Simulation summary

Calculations on Tl7Fe2O2Cl8 (space group I4/mmm) with DFT-r2SCAN yield a decomposition energy (negative if stable) of 27 meV/atom and a density of states at the Fermi energy of 0.08 per eV per atom.
With DFT-r2SCAN, we obtain for CuBeInS3 (space group Cc) a decomposition energy (negative if stable) of 31 meV/atom.
Calculations on BiHgO2I (space group P4mm) with r2SCAN+rVV10 yield a decomposition energy (negative if stable) of 56 meV/atom.
With DFT-r2SCAN, we obtain for Rh8B (space group Cmcm) a decomposition energy (negative if stable) of 35 meV/atom and a density of states at the Fermi energy of 1.28 per eV per atom.